Calculated properties

formula & space group & theory & theoretical band gap including spin-orbit coupling [eV] \\
\hline
Cs2CuU3O12 & R-3m & r²SCAN & 0.00 \\
CmSb3O9 & Cmcm & r²SCAN & 2.18 \\